Task: estimate the r2SCAN result for Al₅Pt₂La (Immm) (remark: the crystal is unstable).
Answer: energy released on reaction with solid magnesium 0.32 eV per Mg atom

Task: estimate the r2SCAN result for Hf₂Se (P6₃/mmc).
Answer: energy released on reaction with solid magnesium 0.15 eV per Mg atom and first-step mass gain due to Mg uptake 5.6 %

Task: estimate the r2SCAN+rVV10 result for Li4Hg3Sb (Im-3m) (remark: the crystal is unstable).
Answer: energy released on reaction with solid magnesium 1.98 eV per Mg atom

Q: What does r2SCAN give for PbLa₈Ge₅ (I-4)?
A: The energy released on reaction with solid magnesium is 0.07 eV per Mg atom and the first-step mass gain due to Mg uptake is 18.1 %.

Task: estimate the r2SCAN+rVV10 result for CdGa4As4S (R3m) (remark: the crystal is unstable).
Answer: energy released on reaction with solid magnesium 1.90 eV per Mg atom

Q: What does r2SCAN give for chalcopyrite BeGeAs₂?
A: The energy released on reaction with solid magnesium is 1.06 eV per Mg atom and the first-step mass gain due to Mg uptake is 21.0 %.

Q: What does r2SCAN give for Zn₈Ni₄Li (I4/mmm)?
A: The energy released on reaction with solid magnesium is 0.35 eV per Mg atom and the first-step mass gain due to Mg uptake is 8.5 %.

Q: What does r2SCAN give for YGa3 (Pm-3m) (remark: the crystal is unstable)?
A: The energy released on reaction with solid magnesium is 1.48 eV per Mg atom.

Task: estimate the r2SCAN result for PrPd2Si2 (I4/mmm).
Answer: energy released on reaction with solid magnesium 0.28 eV per Mg atom and first-step mass gain due to Mg uptake 11.9 %

Task: estimate the r2SCAN result for AlGa₆La₂ (P-3m1) (remark: the crystal is unstable).
Answer: energy released on reaction with solid magnesium 0.96 eV per Mg atom

Task: estimate the r2SCAN result for AlEr₂Si₃ (Pnma) (remark: the crystal is unstable).
Answer: energy released on reaction with solid magnesium 0.55 eV per Mg atom

Q: What does r2SCAN+rVV10 give for Ni₂MgSbO₆ (R3) (remark: the crystal is unstable)?
A: The energy released on reaction with solid magnesium is 5.74 eV per Mg atom.